Calculated properties

C$_{7}$H$_{7}$NO$_{2}$Se$_{4}$ in P2$_{1}$/c, monoclinic by rVV10 → lowest Γ-point phonon frequency excluding acoustic modes (imaginary reported as negative) 10.03 1/cm